Simulation summary

Formula; Space group; System; Method; Remark; Result
BAs; F-43m, cubic; interstitial oxygen at the 30° Shockley partial with an boron core, Burgers vector 1/6⟨112⟩, line along ⟨110⟩, glide plane (111), core structure: glide set, with its core atoms paired along the line, one defect per 13.5 Å of line; HSE06 on r2SCAN geometries; not checked against measurements; "thermodynamically stable defect charge state at the core, midgap Fermi level 0.00 e; stable q (bulk site, E_F − E_V = E_g/2) 0.00 e"
α-cristobalite SiO2(101) surface with 4.9 single silanols/nm²; -; "etch step (*CH2)2(*O)SiF + HF(g) + H2O(g) → (*CH2)2SiF2 + *OH + H2O(g) (HF breaking the Si-O back bond, with H2O as the proton's relay; CH2 in place of two of the site's O neighbours), supercell cross-section 1.63 nm²"; r2SCAN+rVV10; the saddle covers only a later part of the step; transition-state shift in the cell's outward dipole moment, referenced to the surface before the step 0.07 e Å
amorphous In-Ga mixed oxide with a molar In-to-Ga ratio of 2:1; -; "Ga atom (with a share of the trapped electrons; neighbours O at 1.84, 1.86 and 1.94 Å; nearest metal In at 2.58 Å; 1.94 Å from the defect) at an O vacancy holding one H (charge -1; as H on metal; the missing O was bonded to 2 In and 2 Ga; nearest metals In at 1.9 Å, Ga at 1.9 Å, Ga at 2.1 Å, In at 2.6 Å and Ga at 3.5 Å)"; r2SCAN; "not checked against measurements; a learned potential made the glass; metals trap two of the electrons, and in HSE06 such forms are almost never as stable as charge +1; without the cell's charged background, about 0.2 eV higher per unit of positive charge; with the core hole its sign may differ"; "initial-state Ga 1s core-level binding energy shift relative to the Ga average in the defect-free film 0.12 eV; initial-state Ga 1s core-level shift (CLS) from the same atom's binding energy in the pristine structure -0.16 eV"
BN; F-43m; Cu on B's site, net spin 3 μB at charge +1 and 2 μB at charge 0; HSE06; such barriers missed their lab check, and real ones can be far lower; "height of the crossing point above the initial-state minimum in the configuration coordinate diagram, hole capture at q = 0 0.07 eV; hole capture barrier from Marcus theory (initial charge state 0) 0.07 eV"
amorphous In-Ga mixed oxide with a molar In-to-Ga ratio of 3:1; -; "O atom (bonded to 1 In and 2 Ga; 2.80 Å from the defect) at an O vacancy holding one H (charge +1; as H on metal; the missing O was bonded to 3 In and 1 Ga; nearest metals Ga at 1.8 Å, In at 2.2 Å, In at 2.3 Å, In at 2.8 Å and Ga at 3.4 Å)"; HSE06 on r2SCAN geometries; "such values missed their lab check; a learned potential made the glass"; nuclear quadrupole coupling constant C_Q of ¹⁷O 5.62 MHz
non-crystalline In2O3; -; "In atom (bonded to 5 O; 3.46 Å from the defect) at an O vacancy with one H 2.1 Å away (charge -1; as H on metal; the missing O was bonded to 3 In; the metals nearest to the vacant site are In at 1.6 Å, In at 1.8 Å, In at 2.1 Å, In at 3.6 Å and In at 3.8 Å)"; LAK on r2SCAN geometries; "such values missed their lab check, which had only other elements; a learned potential made the glass; it may ionize in a larger cell; metals trap two of the electrons, and in HSE06 such forms are almost never as stable as charge +1"; ¹¹⁵In quadrupolar coupling constant C_Q 123 MHz
layered hexagonal phase of GaN containing calcium at 16.7% and zirconium at 16.7% of the cation sites, constrained to stay flat; -; pinned to the wurtzite polymorph's (0001) surface mesh, biaxial in-plane strain of +2%, cation disorder from a single Ga32Ca8Zr8N48 SQS; r2SCAN+rVV10; -; "volume per cation site 24.56 Å3; axial ratio c/a 1.415; σ_∥ (mean in-plane stress, tensile positive) -7.5 GPa"
GaN(10-10), with one F on each top Ga and one H on each top N; -; "Cl atom (in Cl4Hf; bonded to Hf; accepting an H bond from N; one of 3 alike) of reacted HfCl4 (turned into Cl4FHf (with F from the slab, on F and Ga)), coverage = 1.01/nm2"; HSE06 ΔSCF on r2SCAN+rVV10 geometries; "its lab check passed, but had no case like this; other products may be lower"; Cl 2p3/2 core ionization energy (relative to the vacuum level of the surface with no adsorbate, calibrated using one experimental peak) 204.31 eV
monoclinic HfO2; P21/c, monoclinic; W incorporated on the Hf sublattice complexed with a vacancy on the O sublattice (W_Hf–V_O), at the O site with 3 Hf neighbors (average distance 2.08 Å), spin moment 2 μB in the -2 charge state and 1 μB in the -3 charge state; HISS; "the spin is unsure; this method missed its lab check"; "(2−/3−) triple acceptor level above the valence band 5.83 eV; (2−/3−) triple acceptor level below the conduction band 0.75 eV"
rock salt MgO; -; B incorporated on the Mg sublattice complexed with Sc incorporated on the Mg sublattice (B_Mg–Sc_Mg), +1 charge state, S = 1/2, symmetry close to Cs; DD-PBE0 on HSE06 geometries; -; "net unpaired spin on all boron atoms combined 0.67 electrons; net unpaired spin on all magnesium atoms combined 0.04 electrons; net unpaired spin on all oxygen atoms combined 0.29 electrons; net unpaired spin on all scandium atoms combined 0.00 electrons"
Nb 4-atom cluster supported on TiN(111) with a complete O layer occupying the next layer of N sites; -; energetically best mounded or standing shape; r2SCAN+rVV10; an idealized termination; "shortest Nb-Nb bond length in the cluster 2.59 Å; d_min to surface O 2.06 Å; total Bader charge of the cluster 3.29 e; net Hirshfeld spin moment of the cluster 1.0 μ_B; cluster/support interaction energy with the isolated cluster kept at its adsorbed geometry (positive for attraction) 8.43 eV"
anatase TiO2; I41/amd; S migration by the vacancy mechanism, path: the lowest for long-range travel, on O's site, paired with a vacancy of O, charge +2; r2SCAN; not checked against measurements; activation energy for migration 2.00 eV